First-principles data

When P at the Σ9 (221)[1-10] symmetric tilt grain boundary in fcc Cu (substituting for Cu, 5.21 solute atoms per nm²) is calculated with DFT (r2SCAN), the closest P-Cu approach is 2.29 Å, the shortest P-P contact is 2.53 Å, the Bader-analysis charge state of the phosphorus solute (negative = electrons gained) is -0.48 e and the change in grain boundary normal expansion with respect to the clean boundary is -0.05 Å.